## BaNbRhO6 (P312), (11-20) surface, 10.5 Å film
DFT (LDA) results
ionization energy: 5.9 eV

## InAl5P2As4 (P3m1)
TM results
calculated widest gap near the Fermi level: 0.718 eV
calculated gap between filled and empty levels: 0.718 eV

## Ti2Pd3 (Cmcm), (010) surface, 4.7 Å film
MEAM (force field) results
surface energy: 1.9 J/m²

## Pt5Al (Cmmm), Au substituting for Pt (site 1 of 3), 1 in 30
DFT-r2SCAN results
substitution energy: 0.6 eV

## trigonal Pt₇Ni₂ (P3̄1m), (112̄0)-oriented surface, 9.4 Å film
DFT-HSE06 results
density of states within about 0.2 eV of the Fermi level: 0.419 states/eV per atom
spin polarisation near the Fermi level: -17.91 %
largest spin moment on one atom: 1.529 μB

## monoclinic IrSn₄ (C2/m), neutral iridium-site vacancy, 30-atom cell
r2SCAN+SOC results
density of states within about 0.4 eV of the Fermi level: 0.381 states/eV per atom

## orthorhombic CaMg₂S₃ (Immm), neutral interstitial copper atom, 30-atom cell, from the pure elements
SCAN+rVV10 results
remark: doubtful: it includes the strain energy of another functional's geometry
formation energy: 3.4 eV

## tetragonal YSc₂ZrSb₂ (I4mm), (100)-oriented surface, 4.2 Å film
r2SCAN+SOC results
remark: doubtful: it includes the strain energy of another functional's geometry
surface energy: 1.3 J/m²